HSE06 on r2SCAN geometries gives a hydroxyl's H at an O vacancy holding two H (charge +2) in amorphous In-Ga-Zn oxide (In:Ga:Zn = 1:3:6) (remark: such values missed their lab check, which had only other elements; a learned potential made the glass; some sites aren't minima in HSE06; some sites include a lasting rearrangement of the glass) a mean magnitude of the ²H quadrupolar coupling constant C_Q over 8 sites of 0.238 MHz, a ²H C_Q magnitude (min. of 8 sites) of 0.183 MHz, a magnitude of the ²H NQCC C_Q, highest of 8 sites of 0.286 MHz and a ²H NQCC (C_Q) magnitude scatter (1σ, N = 8 sites) of 0.032 MHz.

HSE06 on r2SCAN geometries predicts that a hydroxyl's H at interstitial H (charge -1; with two electrons trapped on metals) in amorphous In-Ga-Zn oxide (In:Ga:Zn = 4:1:1) (remark: such values missed their lab check, which had only other elements; a learned potential made the glass; some sites may ionize in a larger cell; some sites aren't minima in HSE06; most sites include a lasting rearrangement of the glass; most sites are probably less stable than at charge +1) has a ²H NQCC magnitude abs(C_Q), averaged over the 7 sites where its O is bonded to 3 In of 0.248 MHz.

r²SCAN gives an H on metal at an O vacancy holding one H (charge -1; with two electrons trapped on metals) in amorphous In-Ga-Zn oxide (In:Ga:Zn = 2:3:1) (remark: such values missed their lab check, which had only other elements; a learned potential made the glass; some sites may ionize in a larger cell; some sites aren't minima in HSE06; some sites include a lasting rearrangement of the glass; most sites are probably less stable than at charge +1) a mean abs(C_Q) of ²H over 11 sites coordinated by 1 In and 1 Ga of 0.067 MHz and a mean abs(C_Q) of ²H over 3 sites coordinated by 1 In and 1 Zn of 0.043 MHz.

r²SCAN gives an H on metal at an O vacancy holding one H (charge -1; with two electrons trapped on metals) in amorphous In-Ga-Zn-O (In:Ga:Zn = 4:2:3) (remark: such values missed their lab check, which had only other elements; a learned potential made the glass; most sites may ionize in a larger cell; some sites include a lasting rearrangement of the glass; most sites are probably less stable than at charge +1) a mean abs(C_Q) of ²H over 3 sites coordinated by 1 In and 1 Zn of 0.065 MHz.

LAK on r2SCAN geometries predicts that an H on metal at interstitial H (charge -1) in amorphous oxide of In and Zn in the atomic ratio 5:1 (remark: such values missed their lab check, which had only other elements; a learned potential made the glass; some sites aren't minima in HSE06; some sites include a lasting rearrangement of the glass; most sites probably have a lower form) has a mean abs(C_Q) of ²H over 4 sites coordinated by 1 In and 1 Zn of 0.053 MHz.

r²SCAN predicts that an H on metal at an O vacancy holding one H (charge -1; with two electrons trapped on metals) in In2O3 (amorphous) (remark: such values missed their lab check, which had only other elements; a learned potential made the glass; most sites may ionize in a larger cell; some sites aren't minima in HSE06; some sites include a lasting rearrangement of the glass; most sites are probably less stable than at charge +1) has a mean magnitude of the ²H quadrupolar coupling constant C_Q over 9 sites of 0.046 MHz, a ²H C_Q magnitude (min. of 9 sites) of 0.035 MHz, a magnitude of the ²H NQCC C_Q, highest of 9 sites of 0.063 MHz, a ²H NQCC (C_Q) magnitude scatter (1σ, N = 9 sites) of 0.010 MHz, an average absolute quadrupolar coupling constant C_Q of H-2, 4 sites bonded to 1 In of 0.050 MHz and an average absolute quadrupolar coupling constant C_Q of H-2, 4 sites bonded to 2 In of 0.044 MHz.

LAK on r2SCAN geometries gives a hydroxyl's H at interstitial H (charge -1; with two electrons trapped on metals) in amorphous In-Ga-Zn-O (In:Ga:Zn = 3:1:2) (remark: such values missed their lab check, which had only other elements; a learned potential made the glass; most sites may ionize in a larger cell; some sites aren't minima in HSE06; some sites include a lasting rearrangement of the glass; most sites are probably less stable than at charge +1) a size of the quadrupole coupling C_Q of ²H (mean over the 3 sites where its O is bonded to 1 In, 1 Ga and 1 Zn) of 0.236 MHz and an absolute ²H quadrupole coupling constant C_Q, averaged over the 3 sites where the attached O is coordinated by 1 In and 2 Zn of 0.250 MHz.

HSE06 on r2SCAN geometries predicts that a hydroxyl's H at interstitial H (charge -1; with two electrons trapped on metals) in amorphous In-Ga-Zn-O (In:Ga:Zn = 1:2:1) (remark: such values missed their lab check, which had only other elements; a learned potential made the glass; some sites may ionize in a larger cell; most sites include a lasting rearrangement of the glass; most sites are probably less stable than at charge +1) has an absolute ²H quadrupole coupling constant C_Q, averaged over the 5 sites where the attached O is coordinated by 2 In and 1 Ga of 0.249 MHz.